Computed values

Calculations on Ti$_2$Si$_2$AsSe (space group No. 99) with r²SCAN yield a Fermi-level DOS projected onto Ti 3d orbitals (per eV per Ti atom) of 0.56, a Fermi-level DOS projected onto Si 3p orbitals (per eV per Si atom) of 0.12, a Fermi-level DOS projected onto As 4s orbitals (per eV per As atom) of 0.010, a Fermi-level DOS projected onto As 4p orbitals (per eV per As atom) of 0.37 and a Fermi-level DOS projected onto Se 4p orbitals (per eV per Se atom) of 0.16.
Calculations on Ti$_4$SiPN$_2$ (space group No. 187) with r²SCAN (remark: metallic, and in good metals electrons carry most of the heat) yield a B/G of 1.63, a longitudinal sound velocity of 8.64 km/s, a transverse speed of sound of 5.02 km/s, a Debye velocity of 5.57 km/s, a T$_{Debye}$ of 720 K and a minimal lattice thermal conductivity (k$_{min}$) of 2.0 W/m·K.
With r²SCAN+rVV10, we obtain for Ta$_2$Se$_9$ (space group No. 15) a principal EFG component V$_{zz}$ at the Ta site of -17.4 ×10²¹ V/m², a quadrupole asymmetry parameter for tantalum of 0.41, an unsigned quadrupole coupling constant (QCC) of Ta of 1334 MHz and a highest-frequency Ta NQR line of 281 MHz.
Calculations on Rb6AuH3Cl2 (space group C2/m) with r²SCAN+rVV10 yield a principal EFG component V$_{zz}$ at the Cl site of 0.84 ×10²¹ V/m², a quadrupole asymmetry parameter for chlorine of 0.01, an unsigned quadrupole coupling constant (QCC) of Cl of 1.66 MHz and a highest-frequency Cl NQR line of 0.830 MHz.
Calculations on Pr$_2$OSe$_2$ (space group No. 14) with r²SCAN yield a stiffness coefficient c$_{11}$ of 120 GPa, a stiffness coefficient c$_{12}$ of 59.7 GPa, a stiffness coefficient c$_{13}$ of 45.6 GPa, a stiffness coefficient c$_{22}$ of 117 GPa, a stiffness coefficient c$_{23}$ of 64.2 GPa and a stiffness coefficient c$_{33}$ of 129 GPa.
Calculations on Sr$_2$FeO$_3$Cl (space group No. 129) with r²SCAN+U yield a bulk modulus of 75 GPa.
With r²SCAN, we obtain for RhCuAuIn (space group No. 47) a mean atomic volume of 16 A^3/atom.
Calculations on olivine cobalt(III) phosphate with r²SCAN+U yield a bulk modulus of 64 GPa.